With DFT-PBEsol, we obtain for tetragonal IrCo2Pt intermetallic (No. 119) a unit cell dimension a of 3.674 Å, a c of 7.448 Å, a D_calc of 16.69 g cm⁻³, an average nearest-neighbor distance of 2.598 Å and a minimum nearest-neighbour distance of 2.598 Å.
Calculations on orthorhombic CdAgPO4 (No. 63) with DFT-PBEsol yield a unit cell dimension a of 5.567 Å, a cell length b of 9.044 Å, a c of 6.876 Å, a D_calc of 6.049 g cm⁻³, an average nearest-neighbor distance of 1.757 Å and an average distance from P to its 4 nearest neighbors of 1.558 Å.